First-principles data

VWS₄ [P3̄m1], Cr substitutional on vanadium, 1 in 6 by r²SCAN+D3(BJ) => density of states N(E) averaged over approximately EF ± 0.4 eV 0.179 states/eV per atom, electron spin polarization in an energy window around EF -61.34 %, net spin magnetization integrated over the cell 4.843 μ_B, largest local magnetic moment (spin contribution) 2.019 μ_B
CoIr₃La₂Si₄ [P4̄m2], neutral Si-site vacancy (next to 2 Co, 2 Ir and 1 Si), 30-atom cell by r²SCAN+rVV10 => density of states N(E) averaged over approximately EF ± 0.4 eV 0.459 states/eV per atom
InNi₂Sc [Fm3̄m], Ta substitutional on Sc, 1 in 8 by DFT-PBEsol => density of states N(E) averaged over approximately EF ± 0.4 eV 0.668 states/eV per atom
Sr2Au4ZnAl3 [C222] by DFT-r2SCAN => density of states N(E) averaged over approximately EF ± 0.4 eV 0.466 states/eV per atom
Au₂InSb [P6̄m2], neutral In-on-Sb antisite, 32-atom cell by DFT-HSE06 => density of states N(E) averaged over approximately EF ± 0.4 eV 0.255 states/eV per atom
Mo3VS6Se2 [P3m1], neutral Mo vacancy (site 2 of 3), 36-atom cell by optB86b-vdW => density of states N(E) averaged over approximately EF ± 0.4 eV 0.381 states/eV per atom, electron spin polarization in an energy window around EF -12.53 %, net spin magnetization integrated over the cell 2.41 μ_B, largest local magnetic moment (spin contribution) 0.777 μ_B
ZnHf₅Sb₃ [P6₃/mcm], neutral Hf-site vacancy (7-fold site), 36-atom cell by DFT-PBEsol => density of states N(E) averaged over approximately EF ± 0.4 eV 0.504 states/eV per atom
Al₁₀CuNiMo₄ [Pmmm], neutral Mo-site vacancy (site 2 of 3), 32-atom cell by SCAN+rVV10 => density of states N(E) averaged over approximately EF ± 0.4 eV 0.343 states/eV per atom
famatinite-type Cu₃SbSe₄ by DFT-PBEsol => density of states N(E) averaged over approximately EF ± 0.4 eV 0.389 states/eV per atom
AuCu4In [F-43m], neutral Cu vacancy, 24-atom cell by optB86b-vdW => density of states N(E) averaged over approximately EF ± 0.4 eV 0.331 states/eV per atom
3R-NbSe2 [R3m] by r²SCAN+SOC => density of states N(E) averaged over approximately EF ± 0.4 eV 0.707 states/eV per atom
AlAg₂ [P6̄2m] by DFT-PBEsol => density of states N(E) averaged over approximately EF ± 0.4 eV 0.262 states/eV per atom
MoTa₃S₇Se [R3m] by OFR2 => density of states N(E) averaged over approximately EF ± 0.4 eV 0.521 states/eV per atom
MnFe8Pt3 [P2/m], Pb substituting for Pt (next to 11 Fe and 1 Mn), 1 in 6 by vdW-DF-cx (remark: not the ground state) => density of states N(E) averaged over approximately EF ± 0.4 eV 1.202 states/eV per atom, electron spin polarization in an energy window around EF -24.74 %, net spin magnetization integrated over the cell 48.09 μ_B, largest local magnetic moment (spin contribution) 3.079 μ_B
Ta2CoAl3 [R-3m], neutral Al-on-Ta antisite, 24-atom cell by DFT-r2SCAN => density of states N(E) averaged over approximately EF ± 0.4 eV 0.612 states/eV per atom
WPt6Ag [P4/mmm], neutral W vacancy, 32-atom cell by WC => density of states N(E) averaged over approximately EF ± 0.4 eV 0.828 states/eV per atom
titanium trialuminide (TiAl₃) [I4/mmm] by HISS => density of states N(E) averaged over approximately EF ± 0.4 eV 0.269 states/eV per atom
V₂W₂S₅Te₃ [Pm] by DFT-r2SCAN => density of states N(E) averaged over approximately EF ± 0.4 eV 0.506 states/eV per atom
In5Al2N3As4 [R3m], Sn substituting for In (site 5 of 5), 1 in 15 by DFT-HSE06 => density of states N(E) averaged over approximately EF ± 0.4 eV 0.045 states/eV per atom
Si₆C₅Ge [Pm] by DFT-PBEsol => density of states N(E) averaged over approximately EF ± 0.4 eV 0.090 states/eV per atom
Pd₆BaSb₄ [P6̄m2], neutral Sb-on-Pd antisite (11-fold site), 33-atom cell by DFT-r2SCAN => density of states N(E) averaged over approximately EF ± 0.4 eV 0.407 states/eV per atom
Ir₉Ta₂Zr [P4/mmm], neutral Ir-site vacancy (site 3 of 4), 24-atom cell by BEEF-vdW => density of states N(E) averaged over approximately EF ± 0.4 eV 0.633 states/eV per atom
Sr2MgCu3As4 [P-4m2], neutral Mg vacancy, 40-atom cell by DFT-HSE06 => density of states N(E) averaged over approximately EF ± 0.4 eV 0.229 states/eV per atom
Al₂Pt₄ScY [P6̄m2], neutral Pt-site vacancy (next to 3 Al, 4 Pt, 3 Sc and 1 Y), 32-atom cell by SG4 => density of states N(E) averaged over approximately EF ± 0.4 eV 0.519 states/eV per atom
BiSc₅Te₄ [C2/m], Se substitutional on Te (site 1 of 2), 1 in 12 by DFT (LDA) => density of states N(E) averaged over approximately EF ± 0.4 eV 0.677 states/eV per atom
In₂Zr₄N [I4₁/amd] by DFT-HSE06 => density of states N(E) averaged over approximately EF ± 0.4 eV 0.445 states/eV per atom
GaIrO₄ [I4₁md] by MS-PBEl => density of states N(E) averaged over approximately EF ± 0.4 eV 0.362 states/eV per atom
AgMo₇ [P4/mmm], neutral Mo-site vacancy (site 2 of 3), 32-atom cell by DFT-r2SCAN => density of states N(E) averaged over approximately EF ± 0.4 eV 0.828 states/eV per atom
Pt₂ZrMg₃ [Pmc2₁] by DFT-HSE06 => density of states N(E) averaged over approximately EF ± 0.4 eV 0.413 states/eV per atom
Ni₂LaMgAs₂ [C2/m], In substitutional on Mg, 1 in 4 by DFT-HSE06 => density of states N(E) averaged over approximately EF ± 0.4 eV 0.346 states/eV per atom
La2GaAl2Si3 [Pm] by DFT-HSE06 => density of states N(E) averaged over approximately EF ± 0.4 eV 0.342 states/eV per atom
PtNiCo₈Ir₄ [C2] by DFT-r2SCAN => density of states N(E) averaged over approximately EF ± 0.4 eV 1.004 states/eV per atom, electron spin polarization in an energy window around EF -47.88 %, largest local magnetic moment (spin contribution) 2.114 μ_B, mixing energy relative to Ir₂Co₄Pt and Ir₂Co₄Ni in the Imm2 structure -2.388 meV per atom